Calculated properties

wolframite indium orthotantalate, gap: G0W0 by G0W0 from r2SCAN → calculated least direct gap by G0W0, before the exciton 5.90 eV
cotunnite (lead dichloride), gap: G0W0 by G0W0 from r2SCAN → calculated least direct gap by G0W0, before the exciton 5.77 eV